Simulation summary

Q: What does r2SCAN+D3(BJ) give for Ta2Se (tantalum selenide) (space group P4/nmm, No. 129) (+2% biaxial strain in the (001) plane)?
A: The strain normal to the (001) plane is -1.328 %.

Q: What does DFT (r2SCAN) give for SrLu2O4 (strontium lutetium oxide) (space group Fd-3m, No. 227)?
A: The lattice constant a is 9.608 Å, the density is 7.512 g/cm³ and the mean distance to the nearest neighbour is 2.263 Å.

Q: What does DFT (PBEsol) give for MgCu2Cd (space group Fm-3m)?
A: The energy of formation is -0.04 eV per atom.

Task: estimate the DFT (PBEsol) result for Pt6AgSb (platinum silver antimonide) (space group Fm-3m, No. 225) (on the lattice of Pt6CuSb).
Answer: density of states within about 0.2 eV of the Fermi level 0.710 states/eV per atom

Task: estimate the hybrid DFT (HSE06) result for Ir5Ni (space group P4/mmm) (-1% biaxial strain in the (110) plane).
Answer: density of states within about 0.2 eV of the Fermi level 0.652 states/eV per atom, energy relative to the unstrained cell 5.574 meV/atom and mean in-plane stress, positive in tension -6.931 GPa

Q: What does revTPSS give for ordered PbSe0.25Te0.75 (space group Cmmm, No. 65)?
A: The calculated smallest direct gap is 0.550 eV.

Task: estimate the DFT (r2SCAN) result for Fr2KYCl6 (space group Fm-3m) (remark: without LO-TO splitting).
Answer: top optical phonon 284 cm⁻¹

Q: What does HISS+SOC give for La2GaAl2Ge (lanthanum gallium aluminum germanide) (space group P-6m2, No. 187) (+1% biaxial strain in the (0001) plane, other dimensions held)?
A: The calculated band gap is 0.00 eV.

Task: estimate the DFT (r2SCAN) result for NbFr2OF5 (space group I4mm, No. 107) (-1.5% uniaxial strain along [100]).
Answer: lowest optical phonon at the zone centre (negative if imaginary) 39.99 cm⁻¹, mean electronic relative permittivity 2.238 and long-wavelength refractive index (mean over directions) 1.496

Task: estimate the DFT (r2SCAN) result for beta-Mo2HfO8 (-1% biaxial strain in the (001) plane).
Answer: lowest optical phonon at the zone centre (negative if imaginary) 66.45 cm⁻¹, mean electronic relative permittivity 4.503 and long-wavelength refractive index (mean over directions) 2.122

Q: What does DFT (PBEsol) give for TiMoGe (titanium molybdenum germanide) (space group Pmmn, No. 59)?
A: The lattice constant a is 3.272 Å, the lattice constant b is 4.085 Å, the lattice constant c is 6.980 Å, the density is 7.705 g/cm³ and the mean distance to the nearest neighbour is 2.592 Å.

Task: estimate the DFT (PBEsol) result for La4GeP (space group P4/mmm, No. 123).
Answer: energy of formation -0.77 eV per atom

Q: What does DD-RSH-CAM give for ScMoN3 (scandium molybdenum nitride) (space group Ama2, No. 40)?
A: The calculated smallest direct gap is 2.524 eV.

Task: estimate the PET-OMat-S (machine-learned potential) result for AcKSeTe (space group R3m, No. 160) (remark: without LO-TO splitting).
Answer: top optical phonon 132 cm⁻¹

Task: estimate the DFT (r2SCAN) result for ordered ZnS0.25Se0.5Te0.25 (space group I-42m, No. 121) (-1% uniaxial strain along [001]).
Answer: static permittivity 9.7

Task: estimate the MACE-MPA-0 (machine-learned potential) result for Tl3AsO4 (space group P63).
Answer: energy of formation -1.22 eV per atom

Task: estimate the SCAN result for InSc (space group P4/mmm).
Answer: density of states within about 0.2 eV of the Fermi level 0.867 states/eV per atom, Drude plasma energy (mean over directions) 3.741 eV, Drude plasma energy (in the basal plane) 3.628 eV, Drude plasma energy (along c) 3.957 eV, resistivity times mean free path, ρλ (mean over directions) 16.49 10⁻¹⁶ Ω m² and resistivity times mean free path, ρλ (in the basal plane) 17.98 10⁻¹⁶ Ω m²

Q: What does PET-OMat-S (machine-learned potential) give for Mg2GaGe (magnesium gallium germanide) (space group C2, No. 5)?
A: The volume is 20.3 Å³ per atom.

Q: What does DFT (r2SCAN) give for AlGa5N5As (space group P3m1, No. 156)?
A: The lowest optical phonon at the zone centre (negative if imaginary) is 56.28 cm⁻¹.

Q: What does DFT (r2SCAN) give for K2TiTeO6 (space group Fm-3m)?
A: The calculated smallest direct gap is 2.015 eV.

Q: What does r2SCAN+D3(BJ) give for ordered In0.75Ga0.25Te0.25S0.75 (space group Pm, No. 6) (remark: without LO-TO splitting)?
A: The top optical phonon is 338 cm⁻¹.

Q: What does SOGGA give for ordered In0.75Al0.25As (space group R3m, No. 160) (+2.4% uniaxial strain along [11-20])?
A: The lowest optical phonon at the zone centre (negative if imaginary) is 34.46 cm⁻¹.

Q: What does mBEEF give for LiYTe2 (lithium yttrium telluride) (space group I4_1/amd, No. 141)?
A: The volume is 29.2 Å³ per atom.

Q: What does rev-vdW-DF2 give for HfTiZnIn (space group P4mm)?
A: The density of states within about 0.2 eV of the Fermi level is 1.012 states/eV per atom and the mean Fermi velocity is 2.507 10⁵ m/s.

Q: What does DFT (PBEsol) give for CaAlSi (calcium aluminum silicide) (space group Cmcm, No. 63)?
A: The bulk modulus is 65 GPa.

Q: What does DFT (r2SCAN) give for Bi3Rb2CsTe2SSe3 (space group Cm, No. 8)?
A: The calculated band gap is 1.37 eV.

Task: estimate the SCAN result for cubic double perovskite TaScBa2O6 (remark: doubtful: it includes the strain energy of another functional's geometry).
Answer: energy of formation -3.56 eV per atom

Q: What does DFT-LDA give for HgSbP (space group R3m, No. 160) (on the lattice of HgAsP)?
A: The density of states within about 0.2 eV of the Fermi level is 0.320 states/eV per atom and the mean Fermi velocity is 4.712 10⁵ m/s.

Task: estimate the DFT (PBEsol) result for Sr4Mg2BiAsSb2 (space group Pm).
Answer: volume 31.9 Å³ per atom

Task: estimate the DFT (r2SCAN) result for Tl2Ga2AlAs5 (thallium gallium aluminum arsenide) (space group R3m, No. 160) (on the lattice of Tl2Ga2AlSb5).
Answer: lowest optical phonon at the zone centre (negative if imaginary) 26.74 cm⁻¹

Task: estimate the DFT-LDA result for CsGaH4 (cesium gallium hydride) (space group F-43m, No. 216) (remark: without LO-TO splitting).
Answer: top optical phonon 1786 cm⁻¹

Task: estimate the DFT (PBEsol) result for Zn3CdO2SeS (space group P1) (remark: doubtful).
Answer: static permittivity 12.3